Computed values

lithium monoarsenide (space group P21/c, no. 14), H_i⁰, Li-rich environment, 32 atoms per supercell
functional: DFT-LDA
remark: doubtful: it includes the strain energy of another functional's geometry
defect formation enthalpy ΔHf: 0.76 eV

Ti2SnPtS8 (space group P3m1, no. 156), Va_Ti⁰ (site 1 of 2), 36-atom supercell, referenced to the pure elements
functional: r2SCAN+rVV10
defect formation enthalpy ΔHf: 8.47 eV

BaGa (space group I4/mmm, no. 139), Va_Ga⁰, Ba-rich environment, 64 atoms per supercell
functional: GGA-PBEsol
defect formation enthalpy ΔHf: 0.39 eV

Cd4HgS3Te2 (space group Cm, no. 8), Hg_Cd⁰ (next to 3 S and 1 Te), 30-atom supercell, referenced to the pure elements
functional: r2SCAN meta-GGA
defect formation enthalpy ΔHf: 1.07 eV

Bi5SbTe9 (space group P3m1, no. 156), Sb_i⁰, 45-atom supercell, referenced to the pure elements
functional: rVV10
defect formation enthalpy ΔHf: 2.28 eV

Pd2Se3, Pd_Se⁰ (3-fold site) in a sheet, Pd-rich environment, 20 atoms per supercell
functional: r2SCAN meta-GGA
defect formation enthalpy ΔHf: 1.39 eV

CsBeBr3 (space group C2/m, no. 12), Va_Be⁰, 40-atom supercell, referenced to the pure elements
functional: HSE06 hybrid DFT
remark: doubtful: it includes the strain energy of another functional's geometry
defect formation enthalpy ΔHf: 4.60 eV

ordered Hf0.25Zr0.75Bi (space group Pmmn, no. 59), Va_Zr⁰ (next to 6 Bi, 1 Hf and 3 Zr), 32-atom supercell, referenced to the pure elements
functional: GGA-PBEsol
defect formation enthalpy ΔHf: 2.12 eV